Computed values

According to r2SCAN+rVV10, Nb adatom on freestanding 1H-MoS2 (monolayer) with one Mo atom substituted by Re (remark: this method missed its lab check) has a transition-state energy relative to the isolated atom, for passage through the sheet of -1.84 eV, a transition-state energy for passing through the sheet, relative to bulk Nb of 4.92 eV and a transition-state energy of through-layer migration, adatom on the pristine layer as reference of 0.82 eV.
According to RPBE on r2SCAN+rVV10 geometries, 1T-PtSe2 monolayer, free-standing, with adjacent upper-face and lower-face Se vacancies at minimum separation and one Zr atom (remark: the same calculation in r2SCAN+rVV10 missed its lab check; may not be converged) has a transition-state energy relative to the isolated atom, for passage through the sheet of -5.94 eV and a transition-state energy of through-layer migration, adatom on the pristine layer as reference of -2.65 eV.
At the r2SCAN+rVV10 level, a single Cl atom on free-standing single-layer 1H-WSe2 with a monovacancy in the upper Se plane (remark: r2SCAN+rVV10 missed the one such barrier measured; bonds of the sheet break open) shows an energy of the penetration transition state with respect to the isolated atom of 4.09 eV, an energy at the through-sheet transition state with respect to half a Cl2 molecule of 5.38 eV and a relative energy of the penetration transition state, pristine-sheet adatom reference of 5.05 eV.
At the rev-vdW-DF2 on r2SCAN+rVV10 geometries level, one Nb atom on free-standing pristine monolayer 1T-PtS2 (remark: the same calculation in r2SCAN+rVV10 missed its lab check) shows a transition-state energy relative to the isolated atom, for passage through the sheet of -4.73 eV.
At the r2SCAN+rVV10 level, one P atom on free-standing monolayer h-BN with a four-atom hole (one N and its three neighbours) (remark: not checked against measurements; roughly relaxed, and needn't be a minimum or a saddle) shows a constrained energy at the widest channel's bottleneck relative to the free atom of -4.85 eV.
At the r2SCAN+rVV10 level, a single B atom on free-standing single-layer 1H-WS2 with a monovacancy in the upper S plane (remark: r2SCAN+rVV10 missed the one such barrier measured; bonds of the sheet break open) shows an energy of the penetration transition state with respect to the isolated atom of -2.17 eV and a relative energy of the penetration transition state, pristine-sheet adatom reference of -0.12 eV.
At the RPBE-D3(0) on r2SCAN+rVV10 geometries level, one fluorine atom on free-standing monolayer hexagonal BN with a six-atom pore (one missing hexagon) (remark: r2SCAN+rVV10 missed the one such barrier measured; the top is no saddle, but the path's highest minimum; partly strain, at r2SCAN+rVV10's lattice constant) shows an energy of the penetration transition state with respect to the isolated atom of -5.39 eV, an energy at the through-sheet transition state with respect to half a F2 molecule of -4.41 eV and a relative energy of the penetration transition state, pristine-sheet adatom reference of -3.59 eV.
According to r2SCAN+rVV10, one H atom on a free-standing graphene sheet with a 21.8° pentagon–heptagon tilt boundary (remark: not checked against measurements; roughly relaxed, and needn't be a minimum or a saddle) has a constrained energy at the widest channel's bottleneck relative to the free atom of 2.10 eV.